{"formula": "Rb2Ga4O7", "sg": "P-31m", "xc": "r2SCAN (on a learned potential's structures, which DFT didn't relax again where its forces were small, with any size correction from that potential's own relaxations)", "remark": "here with no correction for the supercell's size", "interstitial Cu migration barrier along the lowest-energy path [eV]": 0.585}